First-principles data

P4/nmm PbClF(001) on Pnma Sb2S3(100) | r2SCAN+rVV10 | W_sep 0.187 J m⁻² | shortest interfacial contact distance 3.15 angstrom | interfacial dipole 0.0567 eV
P21/m Y2S3(10-1) on Pm-3m PbTiO3(100) | r2SCAN+rVV10 | W_sep 1.10 J m⁻² | shortest interfacial contact distance 2.28 angstrom | interfacial dipole 1.27 eV
Au(111)/MoP2(021) interface | r2SCAN+rVV10 | W_sep 2.10 J m⁻² | shortest interfacial contact distance 2.31 angstrom | contact potential V_c 0.497 eV
Pm-3m SrTiO3(100) on Fm-3m BaO(100) | r2SCAN+rVV10 | W_sep 2.95 J m⁻² | shortest interfacial contact distance 1.98 angstrom | interfacial dipole 2.92 eV
W(110) coating on Hf-terminated SrHfO3(101) (orthorhombic perovskite structure) | r2SCAN+rVV10 (remark: this method failed a lab check: a work of adhesion's change between two substrates) | W_sep 1.93 J m⁻² | work of adhesion (limited to the metal's work of cohesion) 1.93 J m⁻² | contact angle 120 deg
P-3m1 Ta2C(10-10) on Fm-3m SrS(100), fit 2 | r2SCAN+rVV10 (remark: this method failed a lab check: work of separation) | W_sep 1.31 J m⁻²
Fm-3m SrF2(110) on P-4m2 AlInAs2(100) [zincblende (110)] | r2SCAN+rVV10 | W_sep 1.13 J m⁻² | shortest interfacial contact distance 1.79 angstrom | interfacial dipole -2.68 eV
hexagonal La(0001)/Mo(111) interface | r2SCAN+rVV10 | W_sep 3.15 J m⁻² | shortest interfacial contact distance 2.57 angstrom | contact potential V_c -0.666 eV
V2MoO8(010)/ScVO4(110) interface | r2SCAN+rVV10 | W_sep 0.606 J m⁻² | shortest interfacial contact distance 1.95 angstrom | interfacial dipole 0.590 eV
MgS(100)/triclinic HfZrO4(001) [baddeleyite (001)] interface | r2SCAN+rVV10 | W_sep 1.76 J m⁻² | shortest interfacial contact distance 1.96 angstrom | interfacial dipole -0.558 eV
CdBr2(0001) [4H polytype]/Ag2BaSnS4(010) interface | r2SCAN+rVV10 | W_sep 0.182 J m⁻² | shortest interfacial contact distance 3.56 angstrom | interfacial dipole -0.0611 eV
BeO(10-10)/BaAl2O4(0001) interface | r2SCAN+rVV10 | W_sep 2.45 J m⁻² | shortest interfacial contact distance 1.63 angstrom | interfacial dipole 1.32 eV
P-3m1 NiTe2(0001) on Fm-3m CdO(100) | r2SCAN+rVV10 (remark: this method failed a lab check: work of separation) | W_sep 0.644 J m⁻²
P63mc Ru7B3(11-20) on Fm-3m RbCl(110) | r2SCAN+rVV10 (remark: this method failed a lab check: work of separation) | W_sep 0.724 J m⁻²
Na2Te(111)/Ba3V2O8(0001) interface | r2SCAN+rVV10 | W_sep 0.608 J m⁻² | shortest interfacial contact distance 2.29 angstrom | interfacial dipole 1.90 eV
Si(100)/ZnAs(010) interface, fit 2 | r2SCAN+rVV10 | W_sep 1.44 J m⁻² | shortest interfacial contact distance 2.35 angstrom | interfacial dipole 0.293 eV
V2GaC(0001)/hexagonal Si3N4(0001) interface, fit 2 | r2SCAN+rVV10 (remark: this method failed a lab check: work of separation) | W_sep 4.31 J m⁻²
Ni3Sn4(100)/InS(100) interface | r2SCAN+rVV10 (remark: this method failed a lab check: work of separation) | W_sep 1.63 J m⁻²
hexagonal MoS2(0001)/rhombohedral LaAlO3(0001) interface | r2SCAN+rVV10 | W_sep 0.381 J m⁻² | shortest interfacial contact distance 2.99 angstrom | interfacial dipole 0.0764 eV
LiF(100)/tetragonal HfO2(001) interface | r2SCAN+rVV10 | W_sep 0.518 J m⁻² | shortest interfacial contact distance 1.93 angstrom | interfacial dipole -1.84 eV
CaF2(111)/PrNbO4(22-1) interface | r2SCAN+rVV10 | W_sep 1.71 J m⁻² | shortest interfacial contact distance 2.35 angstrom | interfacial dipole -0.696 eV
BaMg2Bi2(0001)/Na2Se(111) interface | r2SCAN+rVV10 | W_sep 0.914 J m⁻² | shortest interfacial contact distance 2.67 angstrom | interfacial dipole 1.61 eV
F-43m ZnSe(111)A on P-3m1 La2O3(0001) | r2SCAN+rVV10 | W_sep 1.13 J m⁻² | shortest interfacial contact distance 2.04 angstrom | interfacial dipole 1.14 eV
Im-3m Li(110) on P4/mmm FeNi(101), fit 3 | r2SCAN+rVV10 | W_sep 2.23 J m⁻² | shortest interfacial contact distance 2.46 angstrom | contact potential V_c -1.73 eV